DFT results

| compound | case | method | remark | result |
|---|---|---|---|---|
| antipolar orthorhombic (Pbca) HfO2 with Gd on 3.12% of the cation sites and Ta on 3.12% of the cation sites | stress-free, one quasi-random Hf30GdTaO64 cell | HSE06 on r2SCAN+rVV10 geometries | not checked against measurements; 4f levels left out | computed band gap (counting any defect levels) 5.44 eV |
| metal-insulator-metal stack (amorphous Al2O3, TiN(001) electrodes) | Al atom (bonded to 5 O at 1.94 to 2.08 Å and 1 N at 2.04 Å; 2.3 Å into the amorphous Al2O3 from the electrode's outer plane) in a stack | DFT-r2SCAN | one small model of the interface; the stack has a lower, rebuilt form | Bader charge of Al (ground state) 2.58 e; gain of electrons on the atom with a core hole (in the bands within about 1 eV of the Fermi level) 0.11 |